Simulation summary

Within r²SCAN+rVV10, gold-197 Mössbauer spectra of cobalt gold antimonide (Co3AuSb12) [R-3] is found to have a gold quadrupole splitting Δ of -0.15 mm/s, an electric field gradient V_zz at Au of -1.38 ×10²¹ V/m² and an EFG asymmetry parameter η at the Au site of 0.00.
The 197Au Mössbauer spectrum of La2Rh2AuSi3 [Amm2] was studied in r2SCAN, where its gold quadrupole splitting Δ equals 5.16 mm/s, its electric field gradient V_zz at Au equals 48.5 ×10²¹ V/m² and its EFG asymmetry parameter η at the Au site equals 0.11.
Iridium-193 Mössbauer spectra of Ni-Ir compound Ni3Ir [C2/m] was studied in r2SCAN, where its iridium quadrupole splitting Δ equals -0.58 mm/s, its electric field gradient V_zz at Ir equals -3.52 ×10²¹ V/m² and its EFG asymmetry parameter η at the Ir site equals 0.67.
Gold-197 Mössbauer spectra of Cu-Au-Zn compound Cu14AuZn [Amm2] was studied in r2SCAN, where its gold quadrupole splitting Δ equals -0.61 mm/s, its electric field gradient V_zz at Au equals -5.58 ×10²¹ V/m² and its EFG asymmetry parameter η at the Au site equals 0.44.
Gold-197 Mössbauer spectra of Y-Ru-Au compound Y8RuAu2 [C2/m] was studied in r2SCAN, where its gold quadrupole splitting Δ equals -2.26 mm/s, its electric field gradient V_zz at Au equals -20.5 ×10²¹ V/m² and its EFG asymmetry parameter η at the Au site equals 0.47.
Gold-197 Mössbauer spectra of Er-Au-In compound Er2Au2In [P4/mbm] was studied in r2SCAN, where its gold quadrupole splitting Δ equals 2.13 mm/s, its electric field gradient V_zz at Au equals 18.3 ×10²¹ V/m² and its EFG asymmetry parameter η at the Au site equals 0.78.
Gold-197 Mössbauer spectra of AuCaSeTe2Y [Cmcm] was studied in r²SCAN+rVV10, where its gold quadrupole splitting Δ equals -0.76 mm/s, its electric field gradient V_zz at Au equals -6.36 ×10²¹ V/m² and its EFG asymmetry parameter η at the Au site equals 0.88.
The 193Ir Mössbauer spectrum of Zr4IrCu [I422] was studied in r2SCAN, where its iridium quadrupole splitting Δ equals -1.48 mm/s, its electric field gradient V_zz at Ir equals -9.59 ×10²¹ V/m² and its EFG asymmetry parameter η at the Ir site equals 0.00.
Within r2SCAN, iridium-193 Mössbauer spectra of La-Ir-Ag-In compound La5Ir2AgIn2 [P4/mbm] is found to have an iridium quadrupole splitting Δ of -4.77 mm/s, an electric field gradient V_zz at Ir of -30.7 ×10²¹ V/m² and an EFG asymmetry parameter η at the Ir site of 0.23.
Within r2SCAN, the 193Ir Mössbauer spectrum of Mg2IrSi [P63/mmc] is found to have an iridium quadrupole splitting Δ of -0.65 mm/s, an electric field gradient V_zz at Ir of -4.20 ×10²¹ V/m² and an EFG asymmetry parameter η at the Ir site of 0.00.
Gold-197 Mössbauer spectra of Ba-Au-In-Al compound Ba2Au4In2Al [I4/mmm] was studied in r2SCAN, where its gold quadrupole splitting Δ equals -2.93 mm/s, its electric field gradient V_zz at Au equals -27.4 ×10²¹ V/m² and its EFG asymmetry parameter η at the Au site equals 0.25.
Within r2SCAN, gold-197 Mössbauer spectra of La-Rh-Au-Sn compound La2Rh4AuSn3 [P-4m2] is found to have a gold quadrupole splitting Δ of 0.18 mm/s, an electric field gradient V_zz at Au of 1.73 ×10²¹ V/m² and an EFG asymmetry parameter η at the Au site of 0.00.